| Compound | System | Theory | Remark | Result |
|---|---|---|---|---|
| non-crystalline In–Ga–Zn oxide with [In]:[Ga]:[Zn] = 2:3:1 | O atom (bonded to 2 In and 1 Ga; 2.76 Å from the defect) at an O vacancy holding one H (charge +1; as H on metal; the missing O was bonded to 2 In and 2 Ga; nearest metals In at 2.1 Å, Ga at 2.2 Å, Ga at 2.4 Å, In at 2.5 Å and Zn at 2.9 Å) | LAK on r²SCAN geometries | such values missed their lab check; a learned potential made the glass | ¹⁷O C_Q 4.64 MHz |
| non-crystalline In–Ga–Zn oxide with [In]:[Ga]:[Zn] = 1:3:2 | O atom (bonded to 3 Ga at 1.85 to 1.89 Å), non-defective cell, melt-quench realization 6 | LAK on r²SCAN geometries | such values missed their lab check; a learned potential made the glass | ¹⁷O C_Q 5.62 MHz |
| amorphous indium gallium oxide with an atomic In:Ga ratio of 2:1 | O atom (bonded to 2 In and 1 Ga; 3.35 Å from the defect) at interstitial H (charge -1; as H on metal; nearest metals In at 1.8 Å, In at 2.0 Å, In at 3.0 Å, In at 3.4 Å and Ga at 3.5 Å) | r²SCAN | such values missed their lab check; a learned potential made the glass; usually not the lowest form at this charge; includes a lasting rearrangement of the glass | ¹⁷O C_Q 5.51 MHz; electric-field-gradient (EFG) asymmetry η 0.24 |
| amorphous indium zinc oxide with an atomic In:Zn ratio of 1:2 | O atom (bonded to 2 In and 2 Zn; 2.82 Å from the defect) at interstitial H (charge -1; as H on metal; nearest metals Zn at 1.6 Å, In at 1.8 Å, Zn at 2.3 Å, Zn at 3.3 Å and In at 3.4 Å) | HSE06 on r²SCAN geometries | such values missed their lab check; a learned potential made the glass; usually not the lowest form at this charge | ¹⁷O C_Q 2.04 MHz |
| amorphous InGaZnO4 | O atom (bonded to 1 In, 2 Ga and 1 Zn; 2.99 Å from the defect) at an O vacancy holding one H (charge -1; as H on metal; the missing O was bonded to 1 In, 1 Ga and 1 Zn; nearest metals Ga at 1.7 Å, Zn at 1.7 Å, In at 2.4 Å, Ga at 2.6 Å and In at 2.9 Å) | LAK on r²SCAN geometries | such values missed their lab check; a learned potential made the glass; it may ionize in a larger cell; metals trap two of the electrons, and in HSE06 such forms are almost never as stable as charge +1 | ¹⁷O C_Q 2.40 MHz |
| amorphous Ga-Zn oxide (Ga:Zn = 5:1) | O atom (bonded to 3 Ga; 3.06 Å from the defect) at an O vacancy (charge 0; the missing O was bonded to 3 Ga; nearest metals Ga at 1.5 Å, Ga at 1.7 Å, Ga at 2.4 Å, Ga at 3.1 Å and Ga at 3.4 Å) | HSE06 on r²SCAN geometries | such values missed their lab check; a learned potential made the glass | ¹⁷O C_Q 7.11 MHz |
| amorphous In-Ga-Zn oxide (In:Ga:Zn = 1:4:1) | O atom (bonded to 2 Ga and 1 Zn; 2.67 Å from the defect) at interstitial H (charge -1; as H on metal; nearest metals Ga at 1.6 Å, Ga at 2.1 Å, In at 3.1 Å, Ga at 3.3 Å and Ga at 3.4 Å) | LAK on r²SCAN geometries | such values missed their lab check; a learned potential made the glass; usually not the lowest form at this charge; includes a lasting rearrangement of the glass | ¹⁷O C_Q 5.52 MHz |
| amorphous In-Ga-Zn oxide (In:Ga:Zn = 5:1:6) | O atom (bonded to 2 In, 1 Ga and 1 Zn; 3.37 Å from the defect) at an O vacancy with one H 2.6 Å away (charge -1; as H on metal; the missing O was bonded to 2 In and 2 Zn; the metals nearest to the vacant site are In at 1.6 Å, In at 1.9 Å, Zn at 2.6 Å, Zn at 2.7 Å and Zn at 2.9 Å) | r²SCAN | such values missed their lab check; a learned potential made the glass; it may ionize in a larger cell; metals trap two of the electrons, and in HSE06 such forms are almost never as stable as charge +1 | ¹⁷O C_Q 3.53 MHz; electric-field-gradient (EFG) asymmetry η 0.34 |
| non-crystalline In–Ga–Zn oxide with [In]:[Ga]:[Zn] = 3:1:1 | O atom (bonded to 1 In and 2 Ga; 3.02 Å from the defect) at an O vacancy with one H 2.9 Å away (charge -1; as H on metal; the missing O was bonded to 2 In, 1 Ga and 1 Zn; the metals nearest to the vacant site are In at 1.4 Å, Ga at 1.7 Å, In at 2.5 Å, Zn at 2.5 Å and In at 3.6 Å) | LAK on r²SCAN geometries | such values missed their lab check; a learned potential made the glass; metals trap two of the electrons, and in HSE06 such forms are almost never as stable as charge +1 | ¹⁷O C_Q 4.64 MHz |
| amorphous gallium zinc oxide with an atomic Ga:Zn ratio of 2:1 | O atom (bonded to 2 Ga and 1 Zn at 1.83 to 2.00 Å), non-defective cell, melt-quench realization 4 | r²SCAN with semicore states | such values missed their lab check; a learned potential made the glass | ¹⁷O C_Q 5.57 MHz |
| amorphous In-Zn oxide (In:Zn = 2:1) | O atom (bonded to 2 In and 1 Zn; to 3 In and 1 Zn without the defect; 1.90 Å from the defect) at an O vacancy holding one H (charge +1; as H on metal; the missing O was bonded to 3 In and 1 Zn; nearest metals In at 2.3 Å, In at 2.4 Å, In at 2.4 Å, Zn at 2.7 Å and In at 2.9 Å) | HSE06 on r²SCAN geometries | such values missed their lab check; a learned potential made the glass; the structure isn't a minimum in HSE06; includes a lasting rearrangement of the glass | ¹⁷O C_Q 5.62 MHz |
| amorphous In-Ga oxide (In:Ga = 1:1) | O atom (bonded to 2 In and 1 Ga; 3.53 Å from the defect) at interstitial H (charge -1; as a hydroxyl; nearest metals Ga at 2.4 Å, In at 2.5 Å, In at 2.6 Å, Ga at 2.6 Å and Ga at 2.8 Å) | r²SCAN | such values missed their lab check; a learned potential made the glass; it may ionize in a larger cell; metals trap two of the electrons, and in HSE06 such forms are almost never as stable as charge +1; includes a lasting rearrangement of the glass | ¹⁷O C_Q 5.61 MHz; electric-field-gradient (EFG) asymmetry η 0.17 |
| amorphous In-Ga-Zn oxide (In:Ga:Zn = 3:1:2) | O atom (bonded to 2 In, 1 Ga and 1 Zn; to 1 In, 1 Ga and 1 Zn without the defect; 3.81 Å from the defect) at interstitial H (charge +1; as a hydroxyl; nearest metals Ga at 2.3 Å, In at 2.7 Å, In at 2.7 Å, In at 2.9 Å and In at 2.9 Å) | LAK on r²SCAN geometries | such values missed their lab check; a learned potential made the glass; includes a lasting rearrangement of the glass | ¹⁷O C_Q -2.86 MHz |
| amorphous Ga-Zn oxide (Ga:Zn = 1:1) | O atom (bonded to 1 Ga and 3 Zn; 3.84 Å from the defect) at interstitial H (charge +1; as a hydroxyl; nearest metals Ga at 2.3 Å, Zn at 2.4 Å, Zn at 2.5 Å, Ga at 2.7 Å and Ga at 2.8 Å) | LAK on r²SCAN geometries | such values missed their lab check; a learned potential made the glass | ¹⁷O C_Q 3.42 MHz |
| amorphous indium zinc oxide with an atomic In:Zn ratio of 1:3 | O atom (bonded to 2 In and 2 Zn; 3.27 Å from the defect) at interstitial H (charge -1; as a hydroxyl; nearest metals Zn at 2.3 Å, Zn at 2.4 Å, Zn at 2.5 Å, Zn at 2.5 Å and Zn at 2.5 Å) | HSE06 on r²SCAN geometries | such values missed their lab check; a learned potential made the glass; it may ionize in a larger cell; metals trap two of the electrons, and in HSE06 such forms are almost never as stable as charge +1 | ¹⁷O C_Q 2.38 MHz |
| amorphous indium gallium oxide with an atomic In:Ga ratio of 1:2 | O atom (bonded to 3 In and 1 Ga; 3.68 Å from the defect) at an O vacancy (charge 0; the missing O was bonded to 3 In and 1 Ga; nearest metals In at 1.7 Å, Ga at 2.1 Å, In at 2.3 Å, In at 2.4 Å and Ga at 3.0 Å) | LAK on r²SCAN geometries | such values missed their lab check; a learned potential made the glass | ¹⁷O C_Q 1.38 MHz |
| non-crystalline In–Ga–Zn oxide with [In]:[Ga]:[Zn] = 2:1:3 | O atom (bonded to 1 In, 1 Ga and 1 Zn; to 2 In, 1 Ga and 1 Zn without the defect; 2.39 Å from the defect) at an O vacancy (charge +2; the missing O was bonded to 2 In and 1 Zn; nearest metals Zn at 2.3 Å, In at 2.3 Å, In at 2.8 Å, In at 3.1 Å and In at 3.2 Å) | HSE06 on r²SCAN geometries | such values missed their lab check; a learned potential made the glass | ¹⁷O C_Q 4.95 MHz |
| non-crystalline In–Ga–Zn oxide with [In]:[Ga]:[Zn] = 2:1:2 | O atom (bonded to 1 In, 1 Ga and 2 Zn at 1.94 to 2.15 Å), non-defective cell, melt-quench realization 7 | r²SCAN with semicore states | such values missed their lab check; a learned potential made the glass | ¹⁷O C_Q 3.25 MHz |
| non-crystalline In–Ga–Zn oxide with [In]:[Ga]:[Zn] = 4:1:1 | O atom (bonded to 2 In, 1 Ga and 1 Zn; 3.11 Å from the defect) at an O vacancy (charge 0; the missing O was bonded to 2 In and 1 Ga; nearest metals Ga at 1.6 Å, In at 1.8 Å, In at 2.5 Å, In at 3.3 Å and In at 3.5 Å) | r²SCAN | such values missed their lab check; a learned potential made the glass | ¹⁷O C_Q -2.32 MHz; electric-field-gradient (EFG) asymmetry η 0.68 |
| amorphous indium zinc oxide with an atomic In:Zn ratio of 5:1 | O atom (bonded to 4 In; 3.35 Å from the defect) (the higher in coupling of 2 such) at an O vacancy with one H 3.7 Å away (charge -1; as H on metal; the missing O was bonded to 3 In; the metals nearest to the vacant site are In at 1.9 Å, In at 2.0 Å, In at 2.4 Å, In at 2.7 Å and Zn at 4.0 Å) | r²SCAN | such values missed their lab check; a learned potential made the glass; the structure isn't a minimum in HSE06; it may ionize in a larger cell; metals trap two of the electrons, and in HSE06 such forms are almost never as stable as charge +1 | ¹⁷O C_Q 2.80 MHz; electric-field-gradient (EFG) asymmetry η 0.30 |
| amorphous In-Ga-Zn oxide (In:Ga:Zn = 3:2:1) | O atom (bonded to 2 In, 1 Ga and 1 Zn; 3.12 Å from the defect) at interstitial H (charge +1; as a hydroxyl; nearest metals In at 2.5 Å, In at 2.5 Å, In at 2.6 Å, In at 3.1 Å and Ga at 3.3 Å) | r²SCAN | such values missed their lab check; a learned potential made the glass | ¹⁷O C_Q 2.04 MHz; electric-field-gradient (EFG) asymmetry η 0.66 |
| non-crystalline In–Ga–Zn oxide with [In]:[Ga]:[Zn] = 2:1:1 | O atom (bonded to 2 In and 1 Ga; 2.65 Å from the defect) at interstitial H (charge +1; as a hydroxyl; nearest metals Zn at 2.6 Å, In at 2.7 Å, In at 3.0 Å, In at 3.0 Å and In at 3.0 Å) | r²SCAN | such values missed their lab check; a learned potential made the glass; includes a lasting rearrangement of the glass | ¹⁷O C_Q 3.81 MHz; electric-field-gradient (EFG) asymmetry η 0.40 |
| amorphous gallium zinc oxide with an atomic Ga:Zn ratio of 1:2 | O atom (bonded to 1 Ga and 2 Zn; 2.86 Å from the defect) at interstitial H (charge -1; as H on metal; nearest metals Ga at 1.6 Å, Zn at 2.9 Å, Zn at 3.1 Å, Ga at 3.2 Å and Zn at 3.4 Å) | HSE06 on r²SCAN geometries | such values missed their lab check; a learned potential made the glass; usually not the lowest form at this charge | ¹⁷O C_Q 4.53 MHz |
| non-crystalline In–Ga–Zn oxide with [In]:[Ga]:[Zn] = 4:2:3 | O atom (bonded to 2 In and 1 Ga; 3.14 Å from the defect) at an O vacancy with one H 3.7 Å away (charge -1; as H on metal; the missing O was bonded to 1 In, 1 Ga and 2 Zn; the metals nearest to the vacant site are Zn at 1.6 Å, In at 2.0 Å, In at 2.2 Å, Zn at 2.3 Å and Ga at 3.0 Å) | HSE06 on r²SCAN geometries | such values missed their lab check; a learned potential made the glass; it may ionize in a larger cell; metals trap two of the electrons, and in HSE06 such forms are almost never as stable as charge +1 | ¹⁷O C_Q 6.07 MHz |
| amorphous gallium zinc oxide with an atomic Ga:Zn ratio of 1:5 | O atom (bonded to 1 Ga and 3 Zn; 3.09 Å from the defect) at an O vacancy holding two H (charge 0; as two H on metals; the missing O was bonded to 4 Zn; nearest metals Zn at 2.0 Å, Zn at 2.1 Å, Zn at 2.4 Å, Zn at 2.8 Å and Zn at 2.9 Å) | HSE06 on r²SCAN geometries | such values missed their lab check; a learned potential made the glass; includes a lasting rearrangement of the glass | ¹⁷O C_Q 4.27 MHz |
| amorphous In-Ga-Zn oxide (In:Ga:Zn = 1:2:1) | O atom (bonded to 1 In, 1 Ga and 1 Zn; 2.64 Å from the defect) at interstitial H (charge -1; as a hydroxyl; nearest metals In at 2.5 Å, Zn at 2.6 Å, In at 2.7 Å, In at 2.7 Å and Zn at 2.8 Å) | r²SCAN | such values missed their lab check; a learned potential made the glass; it may ionize in a larger cell; metals trap two of the electrons, and in HSE06 such forms are almost never as stable as charge +1; includes a lasting rearrangement of the glass | ¹⁷O C_Q 4.71 MHz; electric-field-gradient (EFG) asymmetry η 0.70 |
| amorphous indium zinc oxide with an atomic In:Zn ratio of 1:5 | O atom (bonded to 4 Zn; 3.41 Å from the defect) at an O vacancy (charge +2; the missing O was bonded to 1 In and 3 Zn; nearest metals Zn at 2.0 Å, Zn at 2.2 Å, Zn at 2.5 Å, In at 2.6 Å and In at 3.3 Å) | LAK on r²SCAN geometries | such values missed their lab check; a learned potential made the glass | ¹⁷O C_Q 1.90 MHz |
| non-crystalline In–Ga–Zn oxide with [In]:[Ga]:[Zn] = 1:1:2 | O atom (neighbours Ga at 1.76 Å (which has 3 O), Zn at 1.97 Å (4 O), Zn at 2.02 Å (5 O); 2.72 Å from the defect) at an O vacancy holding one H (charge +1; as H on metal; the missing O was bonded to 2 Ga and 1 Zn; nearest metals Ga at 1.7 Å, Zn at 2.1 Å, Ga at 2.4 Å, Zn at 3.5 Å and Zn at 3.6 Å) | r²SCAN | such values missed their lab check; a learned potential made the glass | ¹⁷O C_Q -4.20 MHz; electric-field-gradient (EFG) asymmetry η 0.25 |
| amorphous indium gallium oxide with an atomic In:Ga ratio of 1:5 | O atom (bonded to 1 In and 2 Ga; 2.98 Å from the defect) at an O vacancy (charge +2; the missing O was bonded to 1 In and 2 Ga; nearest metals Ga at 2.5 Å, In at 2.7 Å, In at 3.4 Å, Ga at 3.6 Å and Ga at 3.7 Å) | HSE06 on r²SCAN geometries | such values missed their lab check; a learned potential made the glass; includes a lasting rearrangement of the glass | ¹⁷O C_Q 5.08 MHz |
| amorphous indium gallium oxide with an atomic In:Ga ratio of 3:1 | O atom (bonded to 4 In; to 3 In and 1 Ga without the defect; 3.28 Å from the defect) at interstitial H (charge -1; as H on metal; nearest metals In at 1.7 Å, In at 2.1 Å, In at 2.9 Å, Ga at 3.0 Å and In at 3.6 Å) | HSE06 on r²SCAN geometries | such values missed their lab check; a learned potential made the glass; usually not the lowest form at this charge; includes a lasting rearrangement of the glass | ¹⁷O C_Q -2.63 MHz |